Simulation summary

DFT (PBEsol) gives the (110) surface of GeTe2 [I-42d] (20.5 Å film) a mean distance to the nearest neighbour of 2.631 Å, a distance between the film's outermost nuclei of 19.24 Å and a shortest distance between two atoms of 2.599 Å.

r2SCAN meta-GGA gives a (100) slab of tetragonal Y5PtSe4 [I4/mmm] (t_film = 8.0 Å) a mean distance to the nearest neighbour of 2.811 Å, a distance between the film's outermost nuclei of 6.681 Å and a shortest distance between two atoms of 2.655 Å.

rev-vdW-DF2 gives an atomically thin sheet of monoclinic FeTaTe3 [P21/m] (2-layer) a mean distance to the nearest neighbour of 2.669 Å, a height between the outermost atoms of 11.65 Å and a mean spacing of the layers of 7.074 Å.

r2SCAN meta-GGA predicts that a (110) slab of tetragonal NbW2Si6 [I4/mmm] (t_film = 6.8 Å) has a mean distance to the nearest neighbour of 2.552 Å, a distance between the film's outermost nuclei of 4.692 Å and a shortest distance between two atoms of 2.491 Å.

r2SCAN meta-GGA gives a (100) slab of tetragonal Sc2Zn [I4/mmm] (t_film = 4.9 Å) a mean distance to the nearest neighbour of 2.864 Å, a distance between the film's outermost nuclei of 3.333 Å and a shortest distance between two atoms of 2.844 Å.

DFT (PBEsol) gives a film with its surfaces parallel to the (10-10) planes of Zr6PdSe2 (thickness t ≈ 13 Å (ordered-cell indices), Ti substitution at the outermost Zr sites) a mean distance to the nearest neighbour of 2.713 Å, a height between the outermost atoms of 10.76 Å and a distance from a replaced site to the nearest atom of the rest of the film of 2.698 Å.

r2SCAN meta-GGA predicts that a (100) slab of orthorhombic ZrTa2C [Cmmm] (t_film = 9.6 Å) has a mean distance to the nearest neighbour of 2.197 Å, a distance between the film's outermost nuclei of 7.533 Å and a shortest distance between two atoms of 2.124 Å.

r2SCAN meta-GGA predicts that a (100) slab of monoclinic Sr4Sn2Bi5 [P2/m] (t_film = 16.0 Å) has a mean distance to the nearest neighbour of 3.171 Å, a distance between the film's outermost nuclei of 15.12 Å and a shortest distance between two atoms of 2.894 Å.

r2SCAN meta-GGA predicts that a (110) slab of tetragonal TiPt [P4/mmm] (t_film = 9.8 Å) has a mean distance to the nearest neighbour of 2.736 Å, a distance between the film's outermost nuclei of 8.329 Å and a shortest distance between two atoms of 2.684 Å.

r2SCAN meta-GGA gives a (010) slab of orthorhombic HfNb2TiO8 [Imm2] (t_film = 10.1 Å) a mean distance to the nearest neighbour of 1.940 Å, a distance between the film's outermost nuclei of 9.377 Å and a shortest distance between two atoms of 1.803 Å.

DFT (PBEsol) gives a (110) slab of orthorhombic La3FeC3 [Cmcm] (t_film = 13.4 Å) a mean distance to the nearest neighbour of 2.074 Å, a distance between the film's outermost nuclei of 11.77 Å and a shortest distance between two atoms of 1.701 Å.

r2SCAN meta-GGA gives a (110) slab of orthorhombic Zr2Ni2In [Cmmm] (t_film = 11.3 Å) a mean distance to the nearest neighbour of 2.546 Å, a distance between the film's outermost nuclei of 9.820 Å and a shortest distance between two atoms of 2.435 Å.

DFT (PBEsol) gives a film with its surfaces parallel to the (001) planes of Y3Cu2Zn4 (thickness t ≈ 8 Å (ordered-cell indices), La substitution at the outermost Y sites) a mean distance to the nearest neighbour of 2.651 Å, a height between the outermost atoms of 5.570 Å and a distance from a replaced site to the nearest atom of the rest of the film of 2.997 Å.

r2SCAN meta-GGA gives a (11-20) slab of trigonal CoCu2Al3 [P3m1] (t_film = 4.1 Å) a mean distance to the nearest neighbour of 2.443 Å, a distance between the film's outermost nuclei of 2.956 Å and a shortest distance between two atoms of 2.306 Å.

r2SCAN meta-GGA predicts that a (100) slab of tetragonal Sc2ZrIn [I-4m2] (t_film = 8.7 Å) has a mean distance to the nearest neighbour of 3.041 Å, a distance between the film's outermost nuclei of 6.592 Å and a shortest distance between two atoms of 3.028 Å.

r2SCAN meta-GGA predicts that a (110) slab of monoclinic YAu8Al2 [C2/m] (t_film = 8.1 Å) has a mean distance to the nearest neighbour of 2.664 Å, a distance between the film's outermost nuclei of 6.954 Å and a shortest distance between two atoms of 2.575 Å.

r2SCAN meta-GGA gives the (001) surface of TaNb2W2Si10 [Fmmm] (11.4 Å film) a mean distance to the nearest neighbour of 2.579 Å, a distance between the film's outermost nuclei of 9.293 Å and a shortest distance between two atoms of 2.516 Å.

rVV10 predicts that an atomically thin sheet of monoclinic TaSnS4 [C2/m] (thickness 1 layer) has a mean distance to the nearest neighbour of 2.498 Å, a height between the outermost atoms of 2.930 Å, a lattice constant a of 3.608 Å and a lattice constant b of 6.595 Å.

DFT (PBEsol) gives a (100) slab of tetragonal Ba2Ag2CoO2Se2 [I4/mmm] (t_film = 8.1 Å) a mean distance to the nearest neighbour of 2.354 Å, a distance between the film's outermost nuclei of 6.773 Å and a shortest distance between two atoms of 1.809 Å.

HSE06 hybrid DFT predicts that a (10-10) slab of NiAs-type barium oxide (t_film = 9.7 Å) has a mean distance to the nearest neighbour of 2.647 Å, a distance between the film's outermost nuclei of 8.291 Å and a shortest distance between two atoms of 2.593 Å.

r2SCAN meta-GGA gives a (100) slab of stannite Cu2HgGeTe4 [I-42m] (t_film = 12.3 Å) a mean distance to the nearest neighbour of 2.631 Å, a distance between the film's outermost nuclei of 12.77 Å and a shortest distance between two atoms of 2.487 Å.

r2SCAN meta-GGA gives the (11-20) surface of SrPt2Si [P6222] (7.2 Å film) a mean distance to the nearest neighbour of 2.486 Å, a distance between the film's outermost nuclei of 6.255 Å and a shortest distance between two atoms of 2.262 Å.

r2SCAN meta-GGA gives a (110) slab of monoclinic Pd2NiTe4 [C2/m] (t_film = 7.6 Å) a mean distance to the nearest neighbour of 2.574 Å, a distance between the film's outermost nuclei of 6.293 Å and a shortest distance between two atoms of 2.510 Å.

r2SCAN meta-GGA gives a (001) slab of orthorhombic MoNi2 [Cmcm] (t_film = 6.2 Å) a mean distance to the nearest neighbour of 2.505 Å, a distance between the film's outermost nuclei of 4.090 Å and a shortest distance between two atoms of 2.501 Å.